[r2SCAN+rVV10] TiN(111) ending in a complete oxygen layer at the would-be nitrogen sites, with every third O atom bonded to H, inhibitor layer of trimethoxy(propyl)silane (bound by Si(nPr)(OMe)3 + H* → SiC5H13O2* + CH4O), 1.62 nm² cell, 0.6 molecules per nm²: van der Waals surface coverage = 0.30, maximum gap diameter, d_max = 7.6 angstrom, mean height of the topmost atoms of the molecules above the surface = 3.9 angstrom
[r2SCAN+rVV10] clean Cu(111), inhibitor layer of pinacolborane (bound by HBpin → BC6H12O2* + ½ H2), 1.48 nm² cell, 0.7 molecules per nm²: van der Waals surface coverage = 0.26, maximum gap diameter, d_max = 7.9 angstrom, mean height of the topmost atoms of the molecules above the surface = 5.9 angstrom
[r2SCAN+rVV10] amorphous Al2O3 with 7.2 OH per nm², inhibitor layer of butylsilane (bound by SiH3(nBu) + H* → SiC4H11* + H2), 1.11 nm² cell, 0.9 molecules per nm² (remark: one patch of a glass that a learned potential made; sensitive to the site; the slab has a lower form): van der Waals surface coverage = 0.33, maximum gap diameter, d_max = 7.0 angstrom, mean height of the topmost atoms of the molecules above the surface = 3.0 angstrom